Simulation summary

Calculations on the reaction CH3NH* → CH3N* + H* on Si-terminated HfSi(210) (axes b < c < a) with harmonic transition-state theory on r²SCAN+rVV10//rev-vdW-DF2 (remark: the same calculation in rev-vdW-DF2 missed its lab check on barriers) yield a lg(k_fwd/s⁻¹) at 200 °C of 5.8, a lg(k_fwd/s⁻¹) at 300 °C of 7.1, a lg(k_fwd/s⁻¹) at 400 °C of 8.1 and a log10 of the reverse reaction rate per site in s⁻¹ at unit coverages and 300 °C of 0.0.

With harmonic transition-state theory on RPBE//rev-vdW-DF2, we obtain for the breakup of surface-bound HCOOH into adsorbed HCO and OH fragments on the (101̄5) face of ruthenium already carrying 8.9 CO per square nanometer (1.35 nm² cell) (remark: the layer rearranges into a higher form than its reference, and a lower one may exist; the barrier may be too high, as the path starts above the reactants' lowest state; the search may have missed a lower arrangement of the layer; the reactant is unbound in this method, so this means little) a lg(k_fwd/s⁻¹) at 200 °C of -2.9, a lg(k_fwd/s⁻¹) at 300 °C of -0.3 and a lg(k_fwd/s⁻¹) at 400 °C of 1.6.

Calculations on the elementary step SiH₂I₂* → SiH₂I* + I* on the F-precovered (5.1 per nm²) Si-terminated IrSi(011) surface, axes b < a < c (1.57 nm² cell) with harmonic transition-state theory on r²SCAN+rVV10//rev-vdW-DF2 (remark: the same calculation in rev-vdW-DF2 missed its lab check on clean surfaces' barriers; it may split as it lands) yield a lg(k_fwd/s⁻¹) at 200 °C of 6.6, a lg(k_fwd/s⁻¹) at 300 °C of 7.6 and a lg(k_fwd/s⁻¹) at 400 °C of 8.3.

Calculations on the reaction Rh(CH2CHCHCH2)(Cp)* → Rh(Cp)* + CH2CHCHCH2* on Rh(111) precovered with 5.7 NH per nm² (1.57 nm² cell) with harmonic transition-state theory on RPBE//rev-vdW-DF2 (remark: an adsorbate's ring lies on the surface, and has nearly left its metal; an adsorbed state may be short-lived; the barrier may be too high, as the path starts above the reactants' lowest state; the saddle has no imaginary mode on a rigid slab; DFT didn't follow the whole path; may be too fast, as any rise to the separated fragments isn't counted; the reactant is unbound in this method, so this means little) yield a lg(k_fwd/s⁻¹) at 200 °C of 3.6, a lg(k_fwd/s⁻¹) at 300 °C of 5.3 and a lg(k_fwd/s⁻¹) at 400 °C of 6.4.

With harmonic transition-state theory on optB88-vdW//rev-vdW-DF2, we obtain for the surface reaction SiH₂I(ads) → SiH₂(ads) + I(ads) on ScSi(010) with mixed Sc/Si termination (c < a < b) (remark: the same calculation in rev-vdW-DF2 missed its lab check on barriers; a bond is so stretched that an adsorbate may be little more than its pieces) a lg(k_fwd/s⁻¹) at 200 °C of 11.7, a lg(k_fwd/s⁻¹) at 300 °C of 11.9 and a lg(k_fwd/s⁻¹) at 400 °C of 12.1.

Calculations on H₂O₂* → 2 OH* on O-precovered Mo(110) (10.7 O/nm²) (1.12 nm² cell) with harmonic transition-state theory on RPBE//rev-vdW-DF2 (remark: an adsorbed state may be short-lived; the layer has a lower arrangement that the search missed; no saddle, as the path falls straight to the products) yield a lg(k_fwd/s⁻¹) at 200 °C of 11.9, a lg(k_fwd/s⁻¹) at 300 °C of 12.0 and a lg(k_fwd/s⁻¹) at 400 °C of 12.2.

With harmonic transition-state theory on RPBE//rev-vdW-DF2, we obtain for the reaction Zr(CH3O)(MeCp)2(CH3)* → Zr(cyclo[C(CH2)CHCHCHCH])(CH3O)(MeCp)(CH3)* + H* on Al-terminated D023-ZrAl3(110) (remark: the reactant is unbound in this method, so this means little) a lg(k_fwd/s⁻¹) at 200 °C of -4.4, a lg(k_fwd/s⁻¹) at 300 °C of -1.4 and a lg(k_fwd/s⁻¹) at 400 °C of 0.7.

With harmonic transition-state theory on rev-vdW-DF2, we obtain for the reaction Ni(dmap)2* → Ni(CH3N(CH3)CHCH(CH3)O)(dmap)* + H* on Ni/Si-terminated NiSi(111) precovered with 2.6 H per nm² (1.54 nm² cell, dmap: 1-dimethylamino-2-propoxide) (remark: this method missed its lab check on clean surfaces' barriers; may be too fast, as any rise to the separated fragments isn't counted; further bonds break past the saddle) a lg(k_fwd/s⁻¹) at 200 °C of -6.6, a lg(k_fwd/s⁻¹) at 300 °C of -3.0, a lg(k_fwd/s⁻¹) at 400 °C of -0.4 and a log10 γ (reaction probability per gas-phase collision with the surface, no blocking by the layer, 300 °C) of 0.0.

Calculations on the reaction SiHF* → SiH* + F* on Pt(111) with harmonic transition-state theory on r²SCAN+rVV10//rev-vdW-DF2 (remark: the same calculation in rev-vdW-DF2 missed its lab check on barriers; the saddle has no imaginary mode on a rigid slab) yield a lg(k_fwd/s⁻¹) at 200 °C of -5.1, a lg(k_fwd/s⁻¹) at 300 °C of -2.0, a lg(k_fwd/s⁻¹) at 400 °C of 0.1 and a log10 of the reverse reaction rate per site in s⁻¹ at unit coverages and 300 °C of 11.1.

With harmonic transition-state theory on r²SCAN+rVV10//rev-vdW-DF2, we obtain for scission of surface-bound Ti(C₆H₆)₂(NH₃) into surface-bound Ti(C₆H₆)(NH₃) and C₆H₆ on the N/Ti termination of TiN(100) (remark: the same calculation in rev-vdW-DF2 missed its lab check on barriers; the path may rise further; only an estimate, as no saddle converged) a lg(k_fwd/s⁻¹) at 200 °C of 4.7, a lg(k_fwd/s⁻¹) at 300 °C of 6.0, a lg(k_fwd/s⁻¹) at 400 °C of 7.0 and a log10 of the reverse reaction rate per site in s⁻¹ at unit coverages and 300 °C of -1.8.

With harmonic transition-state theory on optB88-vdW//rev-vdW-DF2, we obtain for the reaction Al(CH3CH(CH2)CH3)3* → Al(CH3CH(CH2)CH3)2* + CH3CH(CH2)CH3* on Al/Sc-terminated Al3Sc(111) precovered with 2.5 (Cp) per nm² (2.03 nm² cell) (remark: the same calculation in rev-vdW-DF2 missed its lab check on clean surfaces' barriers; the surface itself rearranges; may be too fast, as any rise to the separated fragments isn't counted) a lg(k_fwd/s⁻¹) at 200 °C of 0.3, a lg(k_fwd/s⁻¹) at 300 °C of 2.2 and a lg(k_fwd/s⁻¹) at 400 °C of 3.5.

Calculations on Cl elimination from adsorbed RhCl(CO)₂ to adsorbed Rh(CO)₂ on Si-terminated RhSi(011) (MnP-type, lattice axes b < a < c) carrying 12.6 H/nm² (1.58 nm² cell) with harmonic transition-state theory on RPBE//rev-vdW-DF2 (remark: the layer rearranges into a higher form than its reference, and a lower one may exist; it may split as it lands; may be too fast, as any rise to the separated fragments isn't counted) yield a lg(k_fwd/s⁻¹) at 200 °C of 5.0, a lg(k_fwd/s⁻¹) at 300 °C of 6.3 and a lg(k_fwd/s⁻¹) at 400 °C of 7.2.

With harmonic transition-state theory on r²SCAN+rVV10//rev-vdW-DF2, we obtain for the *Si(CH₃)₃(OC(CH₃)(CHC(CH₃)(O))) → *acac + *Si(CH₃)₃ step on cobalt (0001) (acac: acetylacetonate) (remark: the same calculation in rev-vdW-DF2 missed its lab check on barriers) a lg(k_fwd/s⁻¹) at 200 °C of 0.7, a lg(k_fwd/s⁻¹) at 300 °C of 2.7, a lg(k_fwd/s⁻¹) at 400 °C of 4.1, a log10 of the reverse reaction rate per site in s⁻¹ at unit coverages and 300 °C of 1.4 and a log10 of the reaction probability per incident gas molecule at 300 °C of 0.0.

With harmonic transition-state theory on optB88-vdW//rev-vdW-DF2, we obtain for CHCHCCH* → C₂H₂* + CHC* on Ir(100) (remark: the same calculation in rev-vdW-DF2 missed its lab check on barriers) a lg(k_fwd/s⁻¹) at 200 °C of 0.9, a lg(k_fwd/s⁻¹) at 300 °C of 3.1, a lg(k_fwd/s⁻¹) at 400 °C of 4.7 and a log10 of the reverse reaction rate per site in s⁻¹ at unit coverages and 300 °C of -0.1.

With harmonic transition-state theory on optB88-vdW//rev-vdW-DF2, we obtain for the step SiH₄* + I* → SiH₃* + HI* on Si-terminated NbSi₂(101̄2) at a pre-existing I coverage of 5.2 per nm² (1.53 nm² cell) (remark: the same calculation in rev-vdW-DF2 missed its lab check on clean surfaces' barriers; the layer rearranges into a higher form than its reference, and a lower one may exist; the barrier may be too high, as the path starts above the reactants' lowest state) a lg(kf/s⁻¹) at 200 °C, site-normalised, unit coverages of -11.2, a lg(kf/s⁻¹) at 300 °C, site-normalised, unit coverages of -7.0 and a lg(kf/s⁻¹) at 400 °C, site-normalised, unit coverages of -4.0.

With harmonic transition-state theory on rev-vdW-DF2, we obtain for the surface reaction CHC_ads → C2_ads + H_ads on tetragonal MoSi₂(110) terminated by both Mo and Si atoms (remark: this method missed its lab check on barriers) a lg(k_fwd/s⁻¹) at 200 °C of 3.7, a lg(k_fwd/s⁻¹) at 300 °C of 5.4, a lg(k_fwd/s⁻¹) at 400 °C of 6.7 and a log10 of the reverse reaction rate per site in s⁻¹ at unit coverages and 300 °C of 6.0.